1. m-ZrO$_{2}$, Al$_{\mathrm{Zr}}$-Si$_{\mathrm{Zr}}$, charge 0, spin 1/2, about C1 symmetry, nucleus: Zr with 7 O at 2.04 to 2.36 Å, 2.16 Å from the atom with the most spin: HSE06 (remark: a lower, rearranged state exists; the isotropic part lacks core polarization) axial hyperfine parameter b of ⁹¹Zr (defined by A∥ = a + 2b) -0.45 MHz